Q: What does PW91 give for CoIrAl2 (space group Fm-3m)?
A: The theoretical band gap is 0.0 eV.

Task: estimate the BLYP result for In3GaBN5 (space group R3m).
Answer: theoretical band gap 0.3 eV

In the lab, C (diamond, Fd-3m) at ambient pressure shows a band gap of 5.3 eV (298 K).
Q: What does r2SCAN+rVV10 give for cubic diamond (carbon) (under 1.5 GPa)?
A: The theoretical band gap is 4.3 eV.

Task: estimate the LDA result for the copper indium aluminum telluride Cu2InAlTe4 (space group I-4, tetragonal) (uniaxial strain ∥ [110]: +2.4%).
Answer: theoretical band gap 0.4 eV

Task: estimate the PBE result for AsGa6P5 (space group Cm, monoclinic).
Answer: theoretical band gap 0.7 eV

Q: What does PBEsol give for intermetallic AgAl (space group P4/mmm, tetragonal) (with the lattice vectors of AgIn)?
A: The theoretical band gap is 0.0 eV.

Task: estimate the GFN1-xTB (tight binding) result for MoNbS2Se2 (space group P3m1, trigonal) ((0001)-plane biaxial strain: +1.6%, cell clamped out of plane).
Answer: theoretical band gap 0.0 eV

Q: What does HSEsol give for the lithium copper chloride LiCuCl2 (space group Pmn21, orthorhombic)?
A: The theoretical band gap is 3.4 eV.

Task: estimate the optB86b-vdW result for ClMgN3Zr2 (space group P4/mmm, tetragonal).
Answer: theoretical band gap 0.0 eV

Task: estimate the GW (G0W0 from PBEsol) result for the titanium platinum silicide TiPtSi (space group F-43m, cubic) (under biaxial strain of -2.4% in the (001) plane).
Answer: theoretical band gap 1.2 eV

Q: What does r2SCAN give for Ag2CuSn (space group P3m1) (at 20 GPa)?
A: The theoretical band gap is 0.0 eV.

Task: estimate the r2SCAN result for ordered TiSi0.625Ge0.375 (space group P2/m, monoclinic) (uniaxial strain ∥ [001]: +2%).
Answer: theoretical band gap 0.0 eV

Q: What does PW91 give for Al6As5Sb (space group P3m1, trigonal)?
A: The theoretical band gap is 0.6 eV.

Q: What does HSE06@PBE give for AsGaInP (space group R3m, rhombohedral) (under biaxial strain of -0.5% in the (0001) plane)?
A: The theoretical band gap is 0.8 eV.

Q: What does PBE give for CaIn2BiP (space group P63mc)?
A: The theoretical band gap is 0.0 eV.

Q: What does HSE06@PBE give for Ba3HfZr2O9 (space group Cmmm)?
A: The theoretical band gap is 5.2 eV.